formula; space group; method; mean Hg–neighbor distance (5 nearest neighbors) [Å]
Sr2ZnHg3Al4; Amm2; r2SCAN meta-GGA; 2.755
Mg4La2Zn3Hg; Amm2; DFT (PBEsol); 2.784